| Crystal | Space group | Case | Method | Remark | Result | lab value |
|---|---|---|---|---|---|---|
| LuScS$_{2}$Br$_{2}$ | Pmm2, no. 25 | isolated sheet, 1 layer | HSE06+D3(BJ) | doubtful: it includes the strain energy of another functional's geometry | E$_{f}$ -2.23 eV per atom | - |
| HfTi$_{2}$Te$_{6}$ | - | substitutional Bi impurity at the Ti site in a sheet, 1 in 8 | r2SCAN+rVV10 | doubtful: it includes the strain energy of another functional's geometry | substitution energy 2.40 eV | - |
| ordered GaP$_{0.75}$As$_{0.25}$ | P222$_{1}$, no. 17 | - | r2SCAN+D3(BJ) | - | theoretical largest spacing between adjacent energy levels near the Fermi level 1.689 eV; theoretical energy separation between the highest filled and lowest empty states 1.689 eV | GaP0.75As0.25 (alloy, F-43m): band gap = 2.12 eV (300 K, indirect, single-crystal epitaxial film, optical measurement) |
| TiSnS$_{4}$ | Pnc2, no. 30 | substitutional In impurity at the Sn site, 1 in 4 | GAM | - | near-Fermi-level density of states (DOS, window half-width ≈ 0.4 eV) 0.398 states/eV per atom | - |